{"compound": "gaseous SO(OH)⁻", "system": "singlet, anion of: hydroxooxosulfur", "method": "ωB97X-D3(BJ)", "Hirshfeld charge on the S atom [e]": -0.21, "Hirshfeld charge on the lone O on the central S [e]": -0.55, "Hirshfeld charge on the hydroxo ligand [e]": -0.24}
{"compound": "gaseous SO2Cl2⁺", "system": "doublet, cation of: sulfuryl chloride", "method": "ωB97X-D3(BJ)", "Hirshfeld charge on the S atom [e]": 0.56, "Hirshfeld charge on each O atom [e]": -0.04, "Hirshfeld charge on each Cl atom [e]": 0.26, "Hirshfeld spin population on the S atom": 0.01, "Hirshfeld spin population on each O atom": 0.48, "Hirshfeld spin population on each Cl atom": 0.02}
{"compound": "gaseous SO2F2⁻", "system": "doublet, anion of: sulfuryl fluoride", "method": "ωB97X-D3(BJ)", "Hirshfeld charge on the S atom [e]": 0.39, "Hirshfeld charge on each O atom [e]": -0.38, "Hirshfeld charge on each F atom [e]": -0.31, "Hirshfeld spin population on the S atom": 0.42, "Hirshfeld spin population on each O atom": 0.09, "Hirshfeld spin population on each F atom": 0.20}
{"compound": "gaseous SO2Cl", "system": "name: chlorodioxosulfur", "method": "ωB97X-D3(BJ)", "Hirshfeld charge on the S atom [e]": 0.49, "Hirshfeld charge on each O atom [e]": -0.23, "Hirshfeld charge on the Cl atom [e]": -0.02, "Hirshfeld spin population on the S atom": 0.38, "Hirshfeld spin population on each O atom": 0.20, "Hirshfeld spin population on the Cl atom": 0.22}
{"compound": "gaseous S(OH)2⁻", "system": "doublet, anion of: dihydroxosulfur", "method": "ωB97X-D3(BJ)", "remark": "the ion is at best metastable", "Hirshfeld charge on the S atom [e]": -0.29, "Hirshfeld charge on each hydroxo ligand [e]": -0.36, "Hirshfeld spin population on the S atom": 0.65, "Hirshfeld spin population on each hydroxo ligand": 0.17}
{"compound": "gaseous SO2Br⁻", "system": "singlet, anion of: bromodioxosulfur", "method": "ωB97X-D3(BJ)", "Hirshfeld charge on the S atom [e]": 0.31, "Hirshfeld charge on each O atom [e]": -0.36, "Hirshfeld charge on the Br atom [e]": -0.58}
{"compound": "gaseous SOF4⁺", "system": "doublet, cation of: thionyl tetrafluoride", "method": "ωB97X-D3(BJ)", "Hirshfeld charge on the S atom [e]": 0.74, "Hirshfeld charge on the O atom [e]": 0.10, "least positive Hirshfeld charge on one F atom [e]": 0.01, "most positive Hirshfeld charge on one F atom [e]": 0.07, "Hirshfeld spin population on the S atom": 0.02, "Hirshfeld spin population on the O atom": 0.84}
{"compound": "gaseous SF3Cl", "system": "name: chlorotrifluorosulfur", "method": "ωB97X-D3(BJ)", "Hirshfeld charge on the S atom [e]": 0.45, "least positive Hirshfeld charge on one F atom [e]": -0.19, "most positive Hirshfeld charge on one F atom [e]": -0.07, "Hirshfeld charge on the Cl atom [e]": 0.01}
{"compound": "gaseous SOF2⁺", "system": "doublet, cation of: thionyl fluoride", "method": "ωB97X-D3(BJ)", "Hirshfeld charge on the S atom [e]": 0.82, "Hirshfeld charge on the O atom [e]": 0.00, "Hirshfeld charge on each F atom [e]": 0.09, "Hirshfeld spin population on the S atom": 0.40, "Hirshfeld spin population on the O atom": 0.39, "Hirshfeld spin population on each F atom": 0.10}
{"compound": "gaseous S(NH2)2⁺", "system": "doublet, cation of: diamidosulfur", "method": "ωB97X-D3(BJ)", "Hirshfeld charge on the S atom [e]": 0.47, "Hirshfeld charge on each amido ligand [e]": 0.26, "Hirshfeld spin population on the S atom": 0.56, "Hirshfeld spin population on each amido ligand": 0.22}